K2Rb2SeTe in #160
functional: DFT (PBEsol)
bulk modulus B: 15 GPa

Ni2CuIn in P4/mmm
functional: PET-OMat-S (machine-learned potential)
bulk modulus B: 142 GPa